Simulation summary

| compound | symmetry | case | method | remark | equilibrium activation energy of diffusion by Hf vacancies, from its most stable site (Hf-rich) [eV] | equilibrium activation energy of diffusion by Hf vacancies, from its most stable site (C-rich) [eV] |
|---|---|---|---|---|---|---|
| HfC | Fm-3m | dissolved Sb, rich limits set by the pure elements or spontaneous vacancies, ignoring other compounds | r2SCAN | this method missed its lab check; this route is in doubt | 12.92 | 10.23 |